Computed values

formula, space group, functional, computed Eg [eV]
ZnFeMnV, F-43m, PBEsol+DMFT, 0.00
SnGeSe2, Pmc21, DFT-LDA, 0.60